DFT results

r2SCAN+rVV10 predicts that the reaction O-H* + O-SiH3* → (O)2SiH2* + H2 (later ligand exchange; following O-H* + SiH3(NiPr2) → O-SiH3* + HNiPr2; the grafted Si is bonded to one O of the surface) on α-cristobalite SiO2(101) slab with 4.9 single Si–OH groups per square nanometer of surface (computational cell spanning 1.63 nm^2) (remark: charges from the smooth valence density) has a Bader charge of the reacting O atom at the transition state of -1.53 e and a Bader charge of the reacting Si atom at the transition state of 2.90 e.